Calculated properties

compound & symmetry & system & functional & result & expt. \\
\hline
Ga$_{3}$PtSr$_{3}$Ge$_{2}$ (10$\bar{1}$0) surface & #189 & 6.2-Å-thick slab & HSE06 & E$_{vac}$ − E$_{F}$ 3.06 eV & - \\
Co$_{4}$LaCa & #216 & neutral Ca-on-La antisite, 24-atom supercell, referenced to the pure elements & r2SCAN & defect formation energy 0.01 eV & - \\
ZnEr & - & (110)-oriented slab, thickness of about 7 Å, with substitution of the outermost Er by Lu & PBEsol & calculated VBM–CBM gap 0.00 eV & - \\
Co2Pt4Ni3 & C2/m & - & PBEsol+DMFT & maximum long-time d-shell magnetic moment in the paramagnetic phase 1.369 Bohr magnetons; max. d-shell μ$_{inst}$ 1.821 Bohr magnetons; quasiparticle mass renormalisation 2.458 & - \\
Y2In5Sn & Pbam & neutral In-on-Sn antisite, 32-atom cell & r2SCAN & density of states within about 0.4 eV of the Fermi energy 0.391 states/eV per atom & - \\
A7 antimony & - & - & r2SCAN & a-axis lattice constant 4.339 Å; length of lattice vector c 11.68 Å; crystallographic density D$_{x}$ 6.373 g/cm³; nearest-neighbor distance averaged over all atoms 2.920 Å; average distance between Sb and its 3 nearest neighbours 2.920 Å & a = 4.31, c = 11.25 Å (rhombohedral), density = 6.6 g/cm³ (rhombohedral) \\
AlZnPtRu & #216 & - & r2SCAN & E$_{f}$ -0.68 eV per atom & - \\
NiCoCaSi$_{2}$ & #119 & neutral Ca vacancy, periodic cell with 25 atoms & PBEsol & density of states within about 0.4 eV of the Fermi energy 0.649 states/eV per atom & - \\
ordered Ba$_{0.5}$Sr$_{0.5}$O$_{2}$ & #65 & - & SevenNet-l3i5+D3(BJ) (machine-learned potential) & BaO$_{2}$–SrO$_{2}$ mixing energy (I4/mmm endmembers as reference) 28.42 meV/atom & - \\
ZrGeO4 & I41/a & P substituting for Ge, 1 in 10 & HSE06 & calculated maximum bandgap in the neighbourhood of the Fermi energy 3.895 eV; calculated occupied-unoccupied gap 1.068 eV; total spin magnetic moment of the cell 1 Bohr magnetons; largest on-site spin moment 0.226 Bohr magnetons & - \\
V$_{6}$PdPtSi$_{3}$Ge & #6 & - & MS-PBEl & density of states within about 0.4 eV of the Fermi energy 0.654 states/eV per atom & - \\
ordered BaMgAgAl$_{0.25}$Ga$_{0.75}$ & #160 & - & r2SCAN & crystallographic density D$_{x}$ 4.755 g/cm³; nearest-neighbor distance averaged over all atoms 2.900 Å; a-axis lattice constant 9.472 Å; length of lattice vector c 17.72 Å; average distance between Ga and its 6 nearest neighbours 2.848 Å; average distance between Al and its 6 nearest neighbours 2.823 Å & - \\